First-principles data

A sulfur–vacancy defect pair (S_{O}–V_{O}) in monoclinic Ga2O3 (O sites with 3 Ga ligands, mean bond length 1.91 Å, and 3 Ga ligands, mean bond length 1.91 Å, net spin moment 0 μB when the charge is +2 and 1 μB when it is +1, metastable geometry at charge +2) was studied in hybrid DFT (HSE06) (remark: one charge is never the lowest (negative U)), where its (2+/1+) thermodynamic transition level above the valence band edge equals 3.27 eV and its (2+/1+) thermodynamic transition level below the conduction band edge equals 0.94 eV. Within DFT (r2SCAN), an extra Ag atom in amorphous Al3O3N (mean over cells' lowest sites) (remark: not checked against measurements; a learned potential made the glass; charge or spin leaves the guest in some cells) is found to have a (2+/1+) thermodynamic transition level above the valence band edge of 0.31 eV. An aluminum–aluminum defect pair (Al_{Si}–Al_{Si}) in 4H-SiC (Si(h)–Si(h) pair, M = 1 μB (q = -1), M = 0 μB (q = -2)) was studied in HISS (remark: the pair isn't bound at some charges; this method missed its lab check), where its (1-/2-) thermodynamic transition level above the valence band edge equals 1.02 eV and its (1-/2-) thermodynamic transition level below the conduction band edge equals 2.66 eV. Within r2SCAN+rVV10, substitutional Si–Se vacancy complex, with Si at the W site, in freestanding monolayer 2H-WSe2 (remark: such values missed their lab check) is found to have a (1+/0) thermodynamic transition level above the valence band edge of 0.08 eV, a (1+/0) thermodynamic transition level below the conduction band edge of 1.63 eV, an absolute (+1/0) transition level (vacuum level = 0) of -5.27 eV, a (0/1-) thermodynamic transition level above the valence band edge of 1.01 eV, a (0/1-) thermodynamic transition level below the conduction band edge of 0.69 eV and an absolute (0/-1) transition level (vacuum level = 0) of -4.33 eV. Within DFT (r2SCAN), Hf on Al's site next to N on O's site in alpha-Al2O3 (space group R-3c) (in its lowest form at each charge) (remark: not checked against measurements) is found to have a (1+/0) thermodynamic transition level above the valence band edge of 1.44 eV, a pressure derivative of the (+1/0) level position above the valence-band maximum of 0 meV/GPa and a ∂(E_CBM − ε(+1/0))/∂P of 50 meV/GPa. Platinum at a substitutional site in cubic diamond (C) (μ_tot(q = 0) = 2 μB, μ_tot(q = -1) = 3 μB, q = 0 in a metastable atomic configuration) was studied in DD-r2SCAN, where its (0/1-) thermodynamic transition level above the valence band edge equals 3.82 eV and its (0/1-) thermodynamic transition level below the conduction band edge equals 1.77 eV. An interstitial tungsten atom in B-Nb2O5 (space group C2/c) was studied in DD-RSH-CAM (remark: a lower state may be missing; spin-orbit coupling matters here, and is left out; less sure for a partly filled d or f shell; an unsure finite-size correction; the guest may have taken a host atom's site; this method missed its lab check), where its (6+/5+) thermodynamic transition level above the valence band edge equals 3.12 eV and its (6+/5+) thermodynamic transition level below the conduction band edge equals 1.70 eV. Within r2SCAN with HSE06 band edges, a niobium-on-scandium substitution in cubic Sc2O3 (substitutional site 8a, coordination number 6 with O ligands, mean bond length at the site 2.12 Å) (remark: less sure for a partly filled d or f shell; the host's gap may be too narrow) is found to have a (2+/1+) thermodynamic transition level above the valence band edge of 3.57 eV, a (2+/1+) thermodynamic transition level below the conduction band edge of 2.13 eV, a (1+/0) thermodynamic transition level above the valence band edge of 4.44 eV, a (1+/0) thermodynamic transition level below the conduction band edge of 1.25 eV, a (0/1-) thermodynamic transition level above the valence band edge of 4.87 eV and a (0/1-) thermodynamic transition level below the conduction band edge of 0.82 eV.